Simulation summary

Within DFT (r2SCAN), a (11-20) film of KZnP (about 10 Å thick (on the ordered crystal's own axes), with Cs for the outermost K) is found to have an IP of 3.04 eV. The (001) surface of HgSe (Pmmn) (6.4 Å film) was studied in DFT-PBEsol, where its IP equals 4.80 eV. In the lab, HgSe (F-43m) shows an ionisation energy of 5.8 eV (photoelectric threshold). The (010) surface of AgCuSnTe3 (P21/m) (6.4 Å film) was studied in hybrid DFT (HSE06) (remark: doubtful: this k-mesh is coarse for a metal), where its IP equals 5.15 eV. A (10-10) film of AgTl2VCl6 (about 12 Å thick (on the ordered crystal's own axes)) was studied in DFT (r2SCAN), where its IP equals 5.71 eV. The (010) surface of Sc3GaAlN5 (Imm2) (6.6 Å film) was studied in vdW-DF-cx, where its IP equals 3.98 eV. the Ag2SnS2Te(100) surface (#36) (18.4 Å thick) was studied in GAM, where its IP equals 5.28 eV. A two-dimensional crystal of Ag2CdP2S6 was studied in DFT-PBEsol, where its IP equals 6.02 eV. The (100) surface of Cs2GeF2Cl4 (I4/mmm) (3.5 Å film) was studied in DFT (r2SCAN), where its IP equals 6.72 eV. A two-dimensional crystal of GeO (#44) (2 monolayers) was studied in DFT (LDA), where its IP equals 5.89 eV. Within DFT (r2SCAN), the FrCuAs(010) surface (#12) (6.2 Å thick) is found to have an IP of 3.07 eV. Within HSE12s, a two-dimensional crystal of ordered WSe1.5Te0.5 (#6) (thickness 1 layer) (remark: doubtful: this k-mesh is coarse for a metal) is found to have an IP of 5.50 eV. Within DFT (r2SCAN), the Zr5Te4(001) surface (#87) (3.8 Å thick) is found to have an IP of 3.70 eV. A film, in (100) orientation, of HgTlCl (~9 Å thick, indexed on the ordered crystal's axes, outermost Cl replaced by I) was studied in SCAN+rVV10, where its IP equals 5.45 eV. A two-dimensional crystal of PbO (#186) (2 monolayers) was studied in hybrid DFT (HSE06) (remark: doubtful), where its IP equals 4.93 eV. the CdAs2(001) surface (#92) (5.1 Å thick) was studied in hybrid DFT (HSE06), where its IP equals 4.96 eV. Within optB86b-vdW, the ordered Si0.5Ge0.25Sn0.25(010) surface (#42) (slab thickness 14.5 Å, H-passivated) is found to have an IP of 4.37 eV. Within DFT-PBEsol, the (11-20) surface of CaHgO2 (P63/mmc) (3.6 Å film) is found to have an IP of 5.59 eV. Within hybrid DFT (HSE06), the (010) surface of Ag2GeSiS4 (Pmn21) (12.8 Å film) is found to have an IP of 6.15 eV. The (100) surface of LaVO4 (P4/nbm) (8.6 Å film) was studied in DFT (r2SCAN), where its IP equals 7.24 eV. The (11-20) surface of K4BeP2 (R-3m) (5.5 Å film) was studied in DFT (r2SCAN), where its IP equals 1.84 eV. The (010) surface of Li3Tl2Br5 (C2/m) (8.3 Å film) was studied in DFT (LDA), where its IP equals 6.29 eV. the ordered AlP0.4As0.6(100) surface (#5) (13.3 Å thick) was studied in r²SCAN+D4, where its IP equals 5.12 eV. Within optB88-vdW, the SrPdTe(110) surface (#109) (4.7 Å thick) is found to have an IP of 3.96 eV. Within DFT (r2SCAN), the ordered Rb0.6Li0.4I(010) surface (#71) (12.2 Å thick) is found to have an IP of 5.61 eV.